| Crystal | Symmetry | System | Functional | Remark | Result | measured |
|---|---|---|---|---|---|---|
| tetragonal Sn2TiZr5 | I4/mmm, No. 139 | +4.5% shear strain between [001] and [110] | LDA (VWN) | - | average DOS within approximately ±0.2 eV of the Fermi level 1.359 states/eV per atom | - |
| tetragonal Al3Rh2Mn | P4/mmm, No. 123 | - | r2SCAN | - | formation enthalpy -0.87 eV/atom | - |
| cubic Ag7Pd | Fm-3m, No. 225 | - | GFN1-xTB (tight binding) | without LO-TO splitting | highest optical phonon frequency at Γ 173 cm^-1 | - |
| hexagonal ZnNiBaH6 | P-6m2, No. 187 | - | r²SCAN+rVV10 | - | average DOS within approximately ±0.2 eV of the Fermi level 0.098 states/eV per atom | - |
| tetragonal TiCdLiNaO4 | I-4, No. 82 | +1.5% biaxial strain in the (001) plane | M08-SO | - | theoretical Eg 6.85 eV | - |
| tetragonal GaZn2Hf3 | P4/mmm, No. 123 | - | LAK | - | average volume per atom 18.6 Å^3/atom | - |
| tetragonal bismuth oxytelluride | I4/mmm, No. 139 | +1.6% biaxial strain in the (110) plane | HSE06 | - | lowest zone-center optical phonon frequency (negative if imaginary) -29.60 cm^-1 | - |
| tetragonal Zn2Ti3Si | P4/mmm, No. 123 | on the lattice of Ti3Zn2Ga | r2SCAN | - | ρλ along the c-axis 28.39 10⁻¹⁶ Ω m² | - |
| trigonal BiSrAsO6 | P312, No. 149 | - | PBEsol | without LO-TO splitting | highest optical phonon frequency at Γ 643 cm^-1 | - |
| tetragonal AlCuBaSi2 | I-4m2, No. 119 | +1.6% uniaxial strain along [001], other dimensions held | LDA | - | lowest zone-center optical phonon frequency (negative if imaginary) 34.39 cm^-1 | - |
| trigonal Pb5SnTe6 | P-31m, No. 162 | - | PBEsol | - | formation enthalpy -0.32 eV/atom | - |
| Cs2ZnF5 | P4/mmm | -1% biaxial strain in the (001) plane | r2SCAN | - | lowest zone-center optical phonon frequency (negative if imaginary) 57.05 cm^-1 | - |
| monoclinic SnPdS4 | C2/m, No. 12 | - | r²SCAN+D3(BJ) | - | average volume per atom 20.5 Å^3/atom | - |
| Ag2CuIn | Pmm2 | - | r2SCAN | doubtful: it relaxed to a cell whose proportions differ from the given one's by over 8% | average volume per atom 17.0 Å^3/atom | - |
| VMo7 | P4/mmm | - | HSE06 | - | lowest zone-center optical phonon frequency (negative if imaginary) 156.7 cm^-1 | - |
| rhombohedral barium titanate | R3m, No. 160 | +1.6% biaxial strain in the (11-20) plane | HISS | - | theoretical Eg 4.80 eV | unstrained BaTiO3 (perovskite, P4mm): band gap 3.3 eV (approximate) |